Computed values

| formula | space group | functional | result |
|---|---|---|---|
| AgCa2Sr | P4mm, no. 99 | r²SCAN | number of 4d electrons per silver atom in filled states 9.9; centroid of the occupied Ag 4d PDOS (EF = 0) -4.93 eV |
| BaO2Zn | R-3m, no. 166 | r²SCAN | number of 5p electrons per barium atom in filled states 5.9; occupied Ba 5p band centre relative to the VBM -10.21 eV; number of 3d electrons per zinc atom in filled states 9.8; occupied Zn 3d band centre relative to the VBM -5.65 eV; number of 2p electrons per oxygen atom in filled states 5.4; occupied O 2p band centre relative to the VBM -1.31 eV |
| CsNpSe2F | P21/m | r2SCAN+rVV10 | number of 5p electrons per cesium atom in filled states 6.0; occupied Cs 5p band centre relative to the VBM -7.75 eV; number of 6d electrons per neptunium atom in filled states 2.0; occupied Np 6d band centre relative to the VBM -3.37 eV; number of 5f electrons per neptunium atom in filled states 3.9; occupied Np 5f band centre relative to the VBM -0.85 eV |
| C3H5Cl3MnN2 | C2/c | r2SCAN+rVV10 | number of 1s electrons per hydrogen atom in filled states 0.6; occupied H 1s band centre relative to the VBM -8.43 eV; number of 3p electrons per chlorine atom in filled states 5.7; occupied Cl 3p band centre relative to the VBM -2.80 eV |
| Br5RbSn2 | I4/mcm, no. 140 | r2SCAN+rVV10 | number of 4p electrons per rubidium atom in filled states 6.0; occupied Rb 4p band centre relative to the VBM -9.59 eV; number of 5s electrons per tin atom in filled states 1.9; occupied Sn 5s band centre relative to the VBM -4.77 eV; number of 5p electrons per tin atom in filled states 1.5; number of 4p electrons per bromine atom in filled states 5.4 |
| RbSiH | P21/m | r2SCAN+rVV10 | number of 4p electrons per rubidium atom in filled states 6.0; occupied Rb 4p band centre relative to the VBM -12.35 eV; number of 3p electrons per silicon atom in filled states 3.1; occupied Si 3p band centre relative to the VBM -2.57 eV; number of 1s electrons per hydrogen atom in filled states 1.1; occupied H 1s band centre relative to the VBM -5.53 eV |
| C2H10CrN2O4 | P2_12_12_1, no. 19 | r2SCAN+U+rVV10 | number of 2p electrons per nitrogen atom in filled states 3.9; occupied N 2p band centre relative to the VBM -6.35 eV; number of 1s electrons per hydrogen atom in filled states 0.5; occupied H 1s band centre relative to the VBM -5.50 eV; number of 3d electrons per chromium atom in filled states 3.9; occupied Cr 3d band centre relative to the VBM -3.06 eV |
| FGeO3P | P2_1/c, no. 14 | r2SCAN+rVV10 | number of 2p electrons per oxygen atom in filled states 5.0; occupied O 2p band centre relative to the VBM -3.94 eV; number of 2p electrons per fluorine atom in filled states 5.5; occupied F 2p band centre relative to the VBM -5.92 eV |